Simulation summary

## CaCdSn2Se4 (space group P2/m), dysprosium at the calcium position
r2SCAN+rVV10 with HSE06 band edges results
remark: 4f levels left out
(1+/0) donor level above the valence band: 0.27 eV
donor ionization energy (1+/0): 0.00 eV

## ZnWN2 (space group P63/mmc), hydrogen interstitial
r2SCAN with HSE06 band edges results
(1+/0) donor level above the valence band: 0.95 eV
donor ionization energy (1+/0): 0.01 eV

## Sc3MgO (space group Pm-3m), (111) surface, Sc3Mg termination above O and, on the other side, O termination above Sc3Mg
r2SCAN meta-GGA results
average surface energy: 1.35 J/m²
average tensile surface stress (τ11 + τ22)/2: -0.1 N/m

## BiRhS (space group P213), F on S's site, in the growth that favours it most
r2SCAN with HSE06 band edges results
remark: further charges may be stable
energy of defect formation with the Fermi level at the gap centre: 1.26 eV